Formula & Case & Theory & Result \\
\hline
gaseous Zr(allyl)Cl3⁻ & doublet, anion of: (allyl)trichlorozirconium & ωB97X-D3(BJ) & length of the shortest bond between central Zr and ligand C 2.336 Å; longest Zr–C distance from the central atom to a ligand 2.362 Å; length of the shortest bond between central Zr and ligand Cl 2.428 Å; longest Zr–Cl distance from the central atom to a ligand 2.460 Å; minimum Cl-Zr-Cl angle 98 °; ∠(Cl–Zr–Cl)_max 110 ° \\
gaseous ZrCp(NH2)3 & - & PBE0-D3(BJ) & smallest Zr-C interatomic distance, central atom to ligand 2.499 Å; maximum Zr-C distance between the central atom and its ligands 2.579 Å; Zr-N bond length (central atom to ligand) 2.055 Å; q(Zr) of the central atom, IAO 1.44 e; atoms-in-molecules (AIM) charge of the central Zr atom 2.38 e \\
gaseous ZrCpMe3 & - & PBE0-D3(BJ) & smallest Zr-C interatomic distance, central atom to ligand 2.233 Å; maximum Zr-C distance between the central atom and its ligands 2.518 Å; q(Zr) of the central atom, IAO 1.45 e; atoms-in-molecules (AIM) charge of the central Zr atom 2.20 e \\
gaseous ZrCpCl3 & - & PBE0-D3(BJ) & smallest Zr-C interatomic distance, central atom to ligand 2.486 Å; maximum Zr-C distance between the central atom and its ligands 2.494 Å; Zr-Cl bond length (central atom to ligand) 2.355 Å; q(Zr) of the central atom, IAO 1.26 e; atoms-in-molecules (AIM) charge of the central Zr atom 2.28 e \\